Formula, Space group, Case, Functional, Result
skutterudite CeRu₄Sb₁₂, -, 121Sb Mössbauer parameters, DFT (r2SCAN), isomer shift against InSb (Sb) -0.26 mm/s; quadrupole coupling (Sb) 8.32 mm/s; field gradient Vzz (Sb) -19.0 ×10²¹ V/m²; field gradient's asymmetry (Sb) 0.40
LaPdSb, P63/mmc, 121Sb Mössbauer spectrum, r2SCAN+rVV10, isomer shift against InSb (Sb) 1.95 mm/s; quadrupole coupling (Sb) 4.26 mm/s; field gradient Vzz (Sb) -9.71 ×10²¹ V/m²; field gradient's asymmetry (Sb) 0.00
Au₃Ge₂Sb₂, P1̄, 121Sb Mössbauer parameters, DFT (r2SCAN), isomer shift against InSb (Sb) -2.03 mm/s; quadrupole coupling (Sb) 3.70 mm/s; field gradient Vzz (Sb) -8.45 ×10²¹ V/m²; field gradient's asymmetry (Sb) 0.11
Fr₂RbSbBr₆, Fm3̄m, 121Sb Mössbauer parameters, r2SCAN+rVV10, isomer shift against InSb (Sb) -10.06 mm/s; quadrupole coupling (Sb) 0.00 mm/s